formula & symmetry & functional & remark & E$_f$ [eV/atom] & measured \\
\hline
alpha-NaS & P-62m & r2SCAN+D4 & doubtful: it includes the strain energy of another functional's geometry & -1.06 & formation enthalpy = -1.0288 eV/atom (β, single crystal, 298.15 K) \\